Calculated properties

Task: estimate the r²SCAN result for Si3VW2 (Cm).
Answer: ρ 9.940 g/cc, mean NN distance 2.480 Å, a-axis lattice constant 8.825 Å, unit-cell parameter b 3.260 Å, lattice parameter c 6.026 Å and β (conventional cell) 104.3 deg

Q: What does GGA-PBEsol give for SrTiO3 (Amm2) (+2% biaxial strain in the (010) plane, other dimensions held)?
A: The strain energy is 11.48 meV per atom and the mean biaxial stress (tension positive) is 7.248 GPa.

Task: estimate the rev-vdW-DF2 result for Mo2STe3 (P3m1) (-2% biaxial strain in the (0001) plane).
Answer: lattice strain perpendicular to the (0001) planes 0.992 %

Q: What does LDA give for RbLaO2 (R-3m)?
A: The hole effective mass m_h* harmonically averaged over directions is 1.129 mₑ.

Q: What does LDA give for BaFe2LaO6 (Fm-3m)?
A: The volume per atom is 11.0 A^3/atom.

Q: What does TPSS give for As4GaIn4P (I-4m2) (remark: doubtful: it includes the strain energy of another functional's geometry)?
A: The E_form is -0.21 eV/atom.

Q: What does PET-OMat-S (machine-learned potential) give for CoRu4 (R-3m)?
A: The B_0 is 255 GPa.

Task: estimate the GGA-PBEsol result for AlInO3 (I4/mcm) (remark: without LO-TO splitting).
Answer: top zone-centre optical mode 880 cm⁻¹